Simulation summary

r2SCAN+rVV10 predicts that cubic AuRa₂P [Fm3̄m, cubic] has a net magnetic moment of 0.00 μB/atom.
vdW-DF-cx predicts that rhombohedral LaCa₂N₂ [R3̄m, rhombohedral] has a net magnetic moment of 0.00 μB/atom.
DFT (r2SCAN) predicts that cubic gold(I) sulfide [Pn3̄m, cubic] has a net magnetic moment of 0.00 μB/atom.
r2SCAN+U gives Cr12O19 [R-3] a net magnetic moment of 0.00 μB/atom.
DFT (r2SCAN) gives Li2YScSe2S2 [R-3m] a net magnetic moment of 0.00 μB/atom.
r2SCAN+rVV10 gives rhombohedral BeMgSe₂ [R3m, rhombohedral] a net magnetic moment of 0.00 μB/atom.
DFT (r2SCAN) predicts that Ti6Sn2O [P-3m1] (remark: the magnetic order is undecided) has a net magnetic moment of 0.00 μB/atom.
DFT (r2SCAN) gives Sm4MgGa6Al6 [Im-3m] (remark: 4f moments left out) a net magnetic moment of 0.00 μB/atom.
DFT (r2SCAN) gives HfMnCo4 [F-43m] a net magnetic moment of 1.58 μB/atom.
DFT (r2SCAN) gives hexagonal Pd₂Ba₃S [P6₃/mmc, hexagonal] a net magnetic moment of 0.00 μB/atom.
r2SCAN+rVV10 gives rhombohedral ordered MgTe₀.₅S₀.₅ [R3m, rhombohedral] a net magnetic moment of 0.00 μB/atom.
DFT (r2SCAN) gives tetragonal indium tellurate [P4₂/mnm, tetragonal] a net magnetic moment of 0.00 μB/atom.
hybrid DFT (HSE06) gives tetragonal TiGe₇O₁₆ [P4̄, tetragonal] a net magnetic moment of 0.00 μB/atom.
DFT (r2SCAN) gives B1 yttrium phosphide a net magnetic moment of 0.00 μB/atom.
DFT (r2SCAN) gives Ba2PbHgO6 [C2/m] a net magnetic moment of 0.00 μB/atom.
DFT (r2SCAN) gives hexagonal NbZrB₄ [P6/mmm, hexagonal] a net magnetic moment of 0.00 μB/atom.
r2SCAN+U predicts that trigonal V₄Ta₂O₉ [P321, trigonal] has a net magnetic moment of 0.00 μB/atom.
DFT (r2SCAN) predicts that monoclinic Ir₂BaSi₂ [P2₁/c, monoclinic] has a net magnetic moment of 0.00 μB/atom.
r2SCAN+rVV10 gives cubic nitrosonium hexafluorophosphate [I2₁3, cubic] a net magnetic moment of 0.00 μB/atom.
r2SCAN+rVV10 predicts that GeSbTe [P-3m1] has a net magnetic moment of 0.00 μB/atom.
rev-vdW-DF2 predicts that monoclinic GeSbSe [C2/m, monoclinic] has a net magnetic moment of 0.00 μB/atom.
r2SCAN+rVV10 gives Cd(IO3)2 [P21] a net magnetic moment of 0.00 μB/atom.
OFR2 gives D03 GaMn₃ a net magnetic moment of 0.00 μB/atom. In the lab, GaMn3 (cubic D0_3, Fm-3m) shows a saturation moment per atom of 0.133 μB (film, 300 K, on V-buffered MgO, possible atomic disorder).
DFT (r2SCAN) predicts that trigonal Al₃B₁₉N₁₆ [P3̄m1, trigonal] has a net magnetic moment of 0.00 μB/atom.